Crystal & Space group & Case & Functional & Lowest optical phonon at the zone centre (negative if imaginary) [cm⁻¹] \\
\hline
ordered CdS₀.₇₅Se₀.₂₅ & #139 & +2% uniaxial strain along [100], other dimensions held & DFT (PBEsol) & 38.86 \\
Cs₂AsCl₅ & #107 & - & PET-MAD-S 1.6 (machine-learned potential) & 44.44 \\